Simulation summary

optB86b-vdW on r²SCAN geometries predicts that a substitutional lanthanum impurity at the tantalum site in TaB₂ (space group No. 191) (remark: not checked against measurements) has a defect formation energy of dissolved La, chemical potentials fixed by bulk La and bulk Ta of 3.16 eV.
RPBE on r²SCAN geometries predicts that Ru on Ta's site in Ta4N5 (space group I4/m) (rich limits set by the pure elements or spontaneous vacancies, ignoring other compounds) (remark: not checked against measurements) has a Ru impurity formation energy in the Ta-rich limit, referenced to bulk Ru of 3.74 eV and a Ru impurity formation energy in the N-rich limit, referenced to bulk Ru of 1.97 eV.
r2SCAN gives a manganese interstitial defect in Ti₂AlN (space group No. 194) (remark: not checked against measurements) an E_sol(Mn) vs. bulk Mn of 2.44 eV.
RPBE on r²SCAN geometries gives a substitutional yttrium impurity at the scandium site in ScAl (space group No. 221) (remark: not checked against measurements) a defect formation energy of dissolved Y, chemical potentials fixed by bulk Y and bulk Sc of 0.21 eV.
optB86b-vdW on r²SCAN geometries gives a substitutional lanthanum impurity at the silicon site in NiSi (space group No. 62) (remark: not checked against measurements; may not be converged with the cell's size) a defect formation energy of dissolved La, chemical potentials fixed by bulk La and bulk Si of 2.31 eV.
PBE0-D3(BJ) on r²SCAN+rVV10 geometries predicts that one triplet O2 molecule in amorphous-phase MgAl₂O₄ (most stable location in one simulation box, center-to-nearest-atom distance in undisturbed glass: 2.6 Å, shortest contact: O···Mg 2.45 Å) (remark: not checked against measurements; a learned potential made the glass; the search can miss sites where the gas takes an electron or reacts) has a solution energy E_sol (gas-phase reference, negative = bound) of 0.58 eV.
r2SCAN gives an extra iridium atom in amorphous SiOₓ where x = 1.5 (q = +1 e, Fermi level in mid-gap, arithmetic mean over the global-minimum sites of the cells) (remark: not checked against measurements; the glass is a bond-switching model; the glass settled further in some cells) an incorporation energy with respect to bulk Ir of 1.81 eV and a solution energy relative to a free iridium atom of -5.29 eV.
RPBE on rescaled r²SCAN geometries predicts that the bound O–vacancy pair, with the vacancy on the N site, in NbN (space group No. 187) (O adjacent to 6 Nb and 2 N, including the cost of creating the vacancy, H₂O as O source with H₂ as by-product, elemental reservoir for the removed N) (remark: not checked against measurements) has an E_sol (no ZPE) of 1.17 eV and a heat of solution with the ZPE correction calculated in r2SCAN of 0.96 eV.
optB86b-vdW on r²SCAN geometries predicts that a substitutional iridium impurity at the titanium site in Ti₂CN (space group No. 141) (alloy with ordered site occupancies) (remark: not checked against measurements) has a defect formation energy of dissolved Ir, chemical potentials fixed by bulk Ir and bulk Ti of 5.18 eV.
PBEsol on r²SCAN geometries predicts that a palladium interstitial defect in Ti₂N (space group No. 136) (remark: not checked against measurements) has an E_sol(Pd) vs. bulk Pd of 3.72 eV.
RPBE on r²SCAN geometries predicts that a substitutional antimony impurity at the carbon site in Mo₂C (space group No. 60) (remark: not checked against measurements) has a solution energy of Sb relative to bulk Sb and diamond of 7.14 eV.
PBEsol on r²SCAN geometries gives Ni on Si's site in Pd2Si (space group P-62m) (the lowest of the inequivalent sites, rich limits set by the pure elements or spontaneous vacancies, ignoring other compounds) (remark: not checked against measurements) a Ni impurity formation energy in the Pd-rich limit, referenced to bulk Ni of 0.26 eV and a Ni impurity formation energy in the Si-rich limit, referenced to bulk Ni of 2.55 eV.
PBEsol on r²SCAN geometries gives interstitial Sn in amorphous LaAlO₃ (q = +1 e, Fermi level in mid-gap, arithmetic mean over the global-minimum sites of the cells) (remark: not checked against measurements; a learned potential made the glass) an incorporation energy with respect to bulk Sn of 1.44 eV and a solution energy relative to a free tin atom of -2.13 eV.
PBE0-D3(BJ) on r²SCAN+rVV10 geometries gives one H2 molecule in amorphous-phase GeO₂ (most stable location in one simulation box, center-to-nearest-atom distance in undisturbed glass: 2.89 Å, shortest contact: H···O 2.75 Å) (remark: not checked against measurements; a learned potential made the glass) a solution energy E_sol (gas-phase reference, negative = bound) of -0.15 eV.
r2SCAN predicts that Zr on Si's site in Ni2Si (space group Pnma) (rich limits set by the pure elements or spontaneous vacancies, ignoring other compounds) (remark: not checked against measurements) has a Zr impurity formation energy in the Ni-rich limit, referenced to bulk Zr of -0.28 eV and a Zr impurity formation energy in the Si-rich limit, referenced to bulk Zr of 1.30 eV.
optB86b-vdW on r²SCAN geometries predicts that a substitutional germanium impurity at the nitrogen site in Ta₄N₃ (space group No. 139) (vacancy-ordered rock-salt structure, lowest-energy inequivalent site) (remark: not checked against measurements) has a solution energy of Ge relative to bulk Ge and N₂ of 6.19 eV.
r2SCAN gives interstitial Ge in amorphous Ta₂O₅ (q = +1 e, Fermi level in mid-gap, arithmetic mean over the global-minimum sites of the cells) (remark: not checked against measurements; a learned potential made the glass; charge or spin leaves the guest in some cells) an incorporation energy with respect to bulk Ge of 0.77 eV and a solution energy relative to a free germanium atom of -3.11 eV.
r2SCAN predicts that the bound Cl–vacancy pair, with the vacancy on the B site, in HfB₂ (space group No. 191) (Cl coordinated by 1 B, vacancy formation energy included, Cl from HCl releasing H₂, removed B referenced to elemental B) (remark: not checked against measurements) has an E_sol (no ZPE) of 10.07 eV and an E_sol (with ZPE) of 10.08 eV.
DD-PBE0 on r²SCAN geometries gives W interstitial in hydrogenated amorphous silicon nitride (a-SiN:H, 20 at.% H) (q = +1 e, Fermi level in mid-gap, arithmetic mean over the global-minimum sites of the cells) (remark: not checked against measurements; the glass is a bond-switching model) a solution energy relative to a free tungsten atom of -4.79 eV.
PBEsol on r²SCAN geometries predicts that a substitutional tin impurity at the vanadium site in V₂AlC (space group No. 194) (remark: not checked against measurements) has a defect formation energy of dissolved Sn, chemical potentials fixed by bulk Sn and bulk V of 4.32 eV.
PBEsol on rescaled r²SCAN geometries gives the bound C–vacancy pair, with the vacancy on the Ti site, in TiAlN₂ (space group No. 141) (C next to 1 N, one Al atom moved from its own site to a site of Ti, host N displaced off the lattice sites, including the vacancy's formation, C taken from diamond, removed Ti referred to the pure element) (remark: not checked against measurements; a site further from the vacancy may bind it more) an E_sol (no ZPE) of 7.75 eV.
DD-PBE0 on r²SCAN geometries predicts that interstitial Rh in amorphous MgAl₂O₄ (q = +3 e, Fermi level in mid-gap, arithmetic mean over the global-minimum sites of the cells) (remark: not checked against measurements; a learned potential made the glass) has a solution energy relative to a free rhodium atom of -0.89 eV.
r²SCAN+rVV10 on r²SCAN geometries predicts that interstitial Ni in amorphous MgSiO₃ (q = +2 e, Fermi level in mid-gap, arithmetic mean over the global-minimum sites of the cells) (remark: not checked against measurements; a learned potential made the glass; the glass settled further in some cells) has an incorporation energy with respect to bulk Ni of 1.71 eV and a solution energy relative to a free nickel atom of -3.14 eV.
RPBE on r²SCAN geometries gives interstitial Be in amorphous TiB₂ (relaxed from the largest voids, site-averaged) (remark: not checked against measurements; a learned potential made the glass; the glass settled further at some sites) an incorporation energy with respect to bulk Be of -0.06 eV.
PBEsol on r²SCAN geometries predicts that a substitutional tin impurity at the tantalum site in TaC (space group No. 225) (remark: not checked against measurements) has a defect formation energy of dissolved Sn, chemical potentials fixed by bulk Sn and bulk Ta of 5.69 eV.
PBEsol on r²SCAN geometries gives a substitutional hafnium impurity at the silicon site in RhSi (space group No. 62) (remark: not checked against measurements) a defect formation energy of dissolved Hf, chemical potentials fixed by bulk Hf and bulk Si of 1.55 eV.
r2SCAN gives interstitial Zr in amorphous Ni₅₀Ta₅₀ (relaxed from the largest voids, site-averaged) (remark: not checked against measurements; a learned potential made the glass) an incorporation energy with respect to bulk Zr of 0.71 eV and a transition-state solution energy for the easiest hop, relative to bulk zirconium of 2.42 eV.
optB86b-vdW on r²SCAN geometries gives Ta on Rh's site in RhAl (space group Pm-3m) (remark: not checked against measurements) a defect formation energy of dissolved Ta, chemical potentials fixed by bulk Ta and bulk Rh of 3.30 eV.
PBEsol on r²SCAN geometries predicts that Ge on Nb's site in Nb2N (space group P-31m) (rich limits set by the pure elements or spontaneous vacancies, ignoring other compounds) (remark: not checked against measurements) has a Ge impurity formation energy in the Nb-rich limit, referenced to bulk Ge of 2.86 eV and a Ge impurity formation energy in the N-rich limit, referenced to bulk Ge of 1.25 eV.
r²SCAN on r²SCAN+rVV10 geometries gives one Kr atom in amorphous-phase ZrSiO₄ (most stable location in one simulation box, center-to-nearest-atom distance in undisturbed glass: 2.37 Å, shortest contact: Kr···O 2.79 Å) (remark: not checked against measurements; a learned potential made the glass) a solution energy E_sol (gas-phase reference, negative = bound) of 0.91 eV.
r²SCAN on r²SCAN+rVV10 geometries predicts that one Kr atom in amorphous-phase HfAl₂O₅ (most stable location in one simulation box, center-to-nearest-atom distance in undisturbed glass: 0.64 Å, shortest contact: Kr···Al 2.62 Å) (remark: not checked against measurements; a learned potential made the glass; bonds of the glass change) has a solution energy E_sol (gas-phase reference, negative = bound) of 2.12 eV.
r2SCAN predicts that an extra Fe atom in organosilicate glass (SiCOH) with CH₂ as a quarter of its bridges (in the 0 charge state, mean over the most stable site of each cell) (remark: not checked against measurements; the glass is a bond-switching model) has an incorporation energy with respect to bulk Fe of 3.08 eV and a solution energy relative to a free iron atom of -1.55 eV.